substrate-free HfO₂ film with a thickness of 6 cation layers, cut parallel to the (001) plane of the polar Pca21 crystal, in-plane lattice biaxially strained by +1.5%, c is the polar axis, negative face decorated with H⁺ and positive face with OH⁻, each at 1 per 27 Å²
functional: r²SCAN+rVV10
remark: not checked against measurements; sensitive to the arrangement of H; the k-mesh can miss a band edge
electron affinity (EA) based on the bulk conduction band edge, on the face with positive polarisation charge: 1.96 eV
depth of the bulk conduction band minimum below the vacuum level of the negative polar face: 1.66 eV